| crystal | space group | system | method | remark | result |
|---|---|---|---|---|---|
| Ba3Ga2Ni4 | #12 | - | DFT-r2SCAN | - | field gradient Vzz (Ga) 9.92 ×10²¹ V/m²; field gradient's asymmetry (Ga) 0.30; quadrupole coupling size (Ga) 41.0 MHz; highest NQR line (Ga) 20.8 MHz |
| SnTa2Ti | #123 | - | DFT-r2SCAN | - | electrons per atom (filled shells, Sn 5p) 3.1; band centre from the Fermi level (filled shells, Sn 5p) -3.62 eV |
| barium tin hydroxide | #14 | 119Sn Mössbauer parameters | DFT-r2SCAN | - | mean isomer shift against CaSnO3 or SnO2 0.09 mm/s |
| C17H16BrClN2Pt | #2 | - | r²SCAN+rVV10 | - | nearest neighbours (H–C) 1.08 Å; nearest neighbours (N–C) 1.34 Å; nearest neighbours (C–C) 1.36 Å; nearest neighbours (C–Br) 1.90 Å; nearest neighbours (Pt–C) 2.08 Å; nearest neighbours (Pt–Cl) 2.38 Å |
| PrHI2 | R3m | - | r²SCAN+rVV10 | 4f levels left out | energy above hull 0.0 meV/atom; density 5.66 g/cm³; formation energy with spin-orbit coupling -1.427 eV/atom |
| Cd3Cl8K2 | #12 | - | r²SCAN+rVV10 | - | formation energy -1.70 eV/atom |
| F6SrW | #148 | - | r²SCAN+U | - | field gradient Vzz (Sr) -2.34 ×10²¹ V/m²; field gradient's asymmetry (Sr) 0.00; quadrupole coupling size (Sr) 17.2 MHz; highest NQR line (Sr) 2.87 MHz; field gradient Vzz (W) 31.5 ×10²¹ V/m²; field gradient's asymmetry (W) 0.00 |
| F6NiPbRb2 | #225 | - | r²SCAN+U | - | electrons per atom (filled shells, Rb 4p) 6.0; band centre from the valence band top (filled shells, Rb 4p) -9.33 eV; electrons per atom (filled shells, Pb 6s) 1.9; band centre from the valence band top (filled shells, Pb 6s) -4.97 eV; electrons per atom (filled shells, Pb 6p) 0.7; band centre from the valence band top (filled shells, Pb 6p) -4.24 eV |
| Nb2PdV | #123 | - | DFT-r2SCAN | - | interband ε2 (3 eV) 17; interband ε2 (5 eV) 12 |
| Al8Cu4Gd | #139 | - | DFT-r2SCAN | - | mean Bader charge (Gd) 1.28 e; mean Bader charge (Cu) -1.46 e; mean Bader charge (Al) 0.57 e |
| aluminum monosulfide | #58 | - | DFT-r2SCAN | - | formation energy -0.97 eV/atom |
| Pd3Zn5 | Fmmm | - | DFT-r2SCAN | - | colour CIELAB (L*) 82; colour CIELAB (a*) 3; colour CIELAB (b*) 15; colour CIELAB (C*) 15 |
| LaNb6Sn6 | #71 | - | DFT-r2SCAN | - | states at the Fermi level 0.31 per eV per atom |
| MoNb3Ru | #63 | - | DFT-r2SCAN | - | nearest neighbours (Nb–Ru) 2.74 Å; nearest neighbours (Nb–Mo) 2.75 Å |
| SnZn5Zr6 | #71 | - | DFT-r2SCAN | - | volume 19.0 Å³/atom |
| BaInSn6 | #38 | - | DFT-r2SCAN | - | mean Bader charge (Ba) 1.21 e; mean Bader charge (In) 0.03 e; mean Bader charge (Sn) -0.21 e |